Simulation summary

r2SCAN predicts that a neutral O vacancy defect in niobium oxide (NbO) (space group Pm-3m) (24-atom cell) has an average outward movement of the atoms coordinating the defect site of -0.093 Å and a displacement d_max of the most displaced host atom of 0.093 Å. PBEsol predicts that a neutral Tl-on-Ga antisite in zinc thallium gallium oxide (ZnTlGaO4) (space group R3m) (28-atom cell) has a calculated gap between the highest occupied and lowest unoccupied levels of 0.180 eV and a calculated maximum gap around the Fermi energy of 0.202 eV. LDA gives Sc2SbAsSe4Te2 (space group Pm) a directionally averaged hole effective mass (harmonic mean) of 0.178 m_0 and a mixing enthalpy with respect to R3m ScSbSe2Te and R3m ScAsSe2Te of 3.216 meV/atom. PBE gives a C49 HfGe2(001) slab (9.3 Å film) (remark: doubtful: it includes the strain energy of another functional's geometry) a surface energy γ of 1.06 J m⁻². r2SCAN predicts that cesium tantalum telluride (CsTaTe3) (space group P63/mmc) has a lattice parameter along the a axis of 8.242 Å and a lattice parameter c of 6.365 Å. LDA predicts that a two-dimensional crystal of VMn2SbTe5 (space group P3m1) (1 layer) has a N(E) within ~0.2 eV of E_F of 0.700 states/eV per atom, a spin polarization near E_F of 44.86 % and a max. atomic spin moment m_s of 4.126 Bohr magnetons. LDA gives the (001) surface of ZnAl2 (space group Immm) (8.5 Å film) (remark: doubtful: it includes the strain energy of another functional's geometry) a surface energy γ of 1.05 J m⁻². LDA predicts that the (100) surface of GeSnO4 (space group Cmmm) (9.8 Å film) has a surface energy γ of 1.52 J m⁻². PBEsol gives Cu3Au-type Pt3Cd a lattice parameter along the a axis of 3.981 Å, a mass per unit volume of 18.36 g/cc, an avg. NN distance r_NN of 2.815 Å and a separation of the closest pair of atoms of 2.815 Å. In experiments on it, a = 3.977 Å (α', ordered Cu3Au type). HSE06 gives MgCdHgZnTe4 (space group I-4) a calculated maximum gap around the Fermi energy of 1.724 eV and a calculated gap between the highest occupied and lowest unoccupied levels of 1.724 eV. PBE+D3(BJ) predicts that MoSeTe (space group R3m) has a lattice parameter along the a axis of 3.393 Å, a lattice parameter c of 19.63 Å, a mass per unit volume of 7.697 g/cc, an avg. NN distance r_NN of 2.596 Å and an avg. interlayer spacing of 6.545 Å. PBEsol predicts that a (100) slab of Fe-Co compound FeCo4 (space group C2/m) (7.1 Å film) has a surface energy γ of 2.87 J m⁻². r2SCAN gives ordered Al0.75In0.25Sb0.75As0.25 (space group R3m) (remark: doubtful: it includes the strain energy of another functional's geometry) an E_form of -0.32 eV/atom. MACE-MPA-0 (machine-learned potential) predicts that a neutral interstitial H atom in aluminum vanadium carbide (AlVC2) (space group P63mc) (32-atom cell, from the pure elements) has a defect formation energy of 0.20 eV. PET-OMat-S (machine-learned potential) predicts that a two-dimensional crystal of 2H-MoTe2 (space group P63/mmc) (1 layer) (remark: doubtful: it includes the strain energy of another functional's geometry) has an E_form of -0.28 eV/atom. LDA predicts that strontium indium arsenide (SrInAs) (space group P3m1) (remark: doubtful: it includes the strain energy of another functional's geometry) has an E_form of -0.73 eV/atom. PBE gives tantalum titanium vanadium selenide (Ta2TiVSe8) (space group C2/m) a magnetic moment per atom of 0.18 μ_B/atom. PBEsol gives ordered PdTe1.25Se0.75 (space group P3m1) an atomic volume of 22.1 Å3/atom. PBEsol+D3(BJ) gives a (0001) slab of Cu-Al compound Cu2Al3 (space group P-3m1) (10.1 Å film) a N(E) within ~0.2 eV of E_F of 0.414 states/eV per atom. r²SCAN+D3(BJ) predicts that a two-dimensional crystal of Sb2Se3 (space group Pnma) (2 layers) has a CBM depth below vacuum of 4.18 eV. Experiment gives Sb2Se3 (Pnma) an electron affinity of 4.15 eV. PBE predicts that B incorporated on the N sublattice (site 3 of 4) in Zr8CN7 (space group C2/m) (14.3% B) has a N(E) within ~0.4 eV of E_F of 0.292 states/eV per atom. LDA predicts that a two-dimensional crystal of vanadium sulfide (VS2) (space group P63/mmc) (4 layers) has a N(E) within ~0.2 eV of E_F of 0.973 states/eV per atom and a max. atomic spin moment m_s of 0.016 Bohr magnetons. PBE predicts that platinum silicide (Pt2Si3) (space group P63/mmc) has an E_form of -0.52 eV/atom. MACE-MPA-0 (machine-learned potential) predicts that a neutral O vacancy defect (next to 1 Ge) in CdLi2GeO4 (space group C2221) (32-atom cell, from the pure elements) has a defect formation energy of 3.83 eV.